A C atom (bonded to O and 2 C, and to Rh of the surface) of intact adsorbed acetone on bare Rh(111) (coverage 1.01 per nm²) was studied in r2SCAN ΔSCF on r2SCAN+rVV10 geometries, where its C 1s core-level binding energy (CLBE, Fermi-level reference, aligned to one measured peak) equals 284.79 eV.
A C atom (in a molecule with no bond to the surface; bonded to O and 2 C; one of 2 alike) of intact adsorbed acetylacetone (enol) on α-cristobalite SiO$_2$(101) slab terminated by 2.4 Me3SiO and 2.4 OH groups per nm² of surface (surface coverage 0.61 nm⁻²) was studied in PBEsol ΔSCF on r2SCAN+rVV10 geometries (remark: its lab check passed, but had no case like this; one of several forms of this termination; at best metastable, as a reacted form is lower), where its C 1s core ionization energy (relative to the vacuum level of the surface with no adsorbate, calibrated using one experimental peak) equals 292.33 eV.
A C atom (in C6H19AlN3; bonded to 3 H and N; C-N 1.48 Å; one of 2 alike) of reacted Al(NMe2)3 (turned into C6H19AlN3 (with H from the slab, on Si)) on (2×1)-reconstructed Si(100) surface with each dimer atom capped by one H (surface coverage 0.85 nm⁻²) was studied in r2SCAN ΔSCF on r2SCAN+rVV10 geometries (remark: its lab check passed, but had no case like this; other products may be lower), where its C 1s core ionization energy (relative to the vacuum level of the surface with no adsorbate, calibrated using one experimental peak) equals 290.95 eV.
A C atom (bonded to N and 2 C, and to Ru of the surface; C-N 1.38 Å, C-C 1.42 to 1.46 Å, C-surface Ru 2.19 Å) of intact adsorbed benzotriazole on pristine Ru(0001) (surface coverage 0.99 nm⁻²) was studied in r2SCAN ΔSCF on r2SCAN+rVV10 geometries (remark: its lab check passed, but had no case like this), where its C 1s core-level binding energy (CLBE, Fermi-level reference, aligned to one measured peak) equals 285.36 eV.
A C atom (bonded to H, N and C) of intact adsorbed pyrrole on hydroxylated monoclinic HfO2(-111), with 2.3 terminal OH and 2.3 bridging OH per nm² (coverage 0.76 per nm²) was studied in HSE06 ΔSCF on r2SCAN+rVV10 geometries (remark: its lab check passed, but had no case like this), where its C 1s core ionization energy (relative to the vacuum level of the surface with no adsorbate, calibrated using one experimental peak) equals 290.39 eV.
Within r2SCAN ΔSCF on r2SCAN+rVV10 geometries, a C atom (in a molecule with no bond to the surface; bonded to 3 H and Si; C-Si 1.86 Å; one of 2 alike) of intact adsorbed SiMe3Cl on amorphous Al2O3 with 7.2 OH per nm² (coverage 0.90 per nm²) (remark: its lab check passed, but had no case like this; one small patch, and a learned potential made the glass; the surface is metastable, as it has a lower form; at best metastable, as a reacted form is lower) is found to have a C 1s core ionization energy (relative to the vacuum level of the surface with no adsorbate, calibrated using one experimental peak) of 289.25 eV.
A C atom (in C5O5W; bonded to O and W, and to 3 Mo of the surface; one of 3 alike) of the adsorbed product of the step W(CO)6 → W(CO)5* + CO* on bare Mo(110) (coverage 0.89 per nm²) was studied in RPBE ΔSCF on r2SCAN+rVV10 geometries (remark: its lab check passed, but had no case like this; the product may have lower forms), where its C 1s core-level binding energy (CLBE, Fermi-level reference, aligned to one measured peak) equals 284.61 eV.
Within r2SCAN ΔSCF on r2SCAN+rVV10 geometries, a C atom (bonded to H and 2 C) of intact adsorbed aniline on pristine RuAl(110) (surface coverage 1.00 nm⁻²) (remark: its lab check passed, but had no case like this) is found to have a C 1s core-level binding energy (CLBE, Fermi-level reference, aligned to one measured peak) of 284.34 eV.
Within HSE06 ΔSCF on r2SCAN+rVV10 geometries, a C atom (bonded to H and 2 C; C-C 1.38 to 1.39 Å; one of 2 alike) of gaseous benzaldehyde (free molecule) is found to have a C 1s BE (vs. E$_{vac}$, one-point calibration to experiment) of 290.76 eV and a C 1s chemical shift referenced to the carbon atom bonded to 4 H in the free CH$_4$ molecule of -0.08 eV.
A C atom (bonded to 2 H and 2 C; one of 2 alike) of intact adsorbed (1,3-cyclohexadiene)(methylcyclopentadienyl)iridium on (2×2) phase of fcc-site O on Ir(111) at 1/4 ML coverage (surface coverage 0.98 nm⁻²) was studied in RPBE ΔSCF on r2SCAN+rVV10 geometries (remark: its lab check passed, but had no case like this; the hole is probably overscreened in this small cell), where its C 1s core-level binding energy (CLBE, Fermi-level reference, aligned to one measured peak) equals 284.54 eV.
Within RPBE ΔSCF on r2SCAN+rVV10 geometries, a C atom (in CO; bonded to O, and to Co of the surface) of reacted W(CO)6 (split into C5O5W (on Co) and CO (on Co)) on pristine Co(0001) (surface coverage 1.19 nm⁻²) (remark: its lab check passed, but had no case like this; other products may be lower) is found to have a C 1s core-level binding energy (CLBE, Fermi-level reference, aligned to one measured peak) of 285.58 eV.
Within PBEsol ΔSCF on r2SCAN+rVV10 geometries, a C atom (in C3H9HfO3; bonded to 3 H and O; one of 3 alike) of the adsorbed product of the step N-H* + Hf(OMe)4 → N-Hf(OMe)3* + MeOH on β-Si3N4(0001) with 6.0 NH2 and 6.0 NH per nm² (coverage 0.67 per nm²) (remark: its lab check passed, but had no case like this; the product may have lower forms) is found to have a C 1s core ionization energy (relative to the vacuum level of the surface with no adsorbate, calibrated using one experimental peak) of 289.96 eV.
A C atom (bonded to 2 C and O, and to Ti of the surface) of intact adsorbed hexafluoroacetylacetone (enol) on pristine TiN(100) (surface coverage 0.86 nm⁻²) was studied in RPBE ΔSCF on r2SCAN+rVV10 geometries (remark: its lab check passed, but had no case like this; at best metastable, as a reacted form is lower), where its C 1s core-level binding energy (CLBE, Fermi-level reference, aligned to one measured peak) equals 285.87 eV.
Within PBEsol ΔSCF on r2SCAN+rVV10 geometries, a C atom (in C2H6N; bonded to 3 H and N, and to La of the surface; C-N 1.45 Å, C-surface La 3.11 Å) of the adsorbed product of the step Hf(NMe2)4 → Hf(NMe2)3* + NMe2* on bare hexagonal La2O3(0001) (coverage 0.83 per nm²) (remark: its lab check passed, but had no case like this; the product may have lower forms; a little less sure, as it converged slowly) is found to have a C 1s core ionization energy (relative to the vacuum level of the surface with no adsorbate, calibrated using one experimental peak) of 290.20 eV.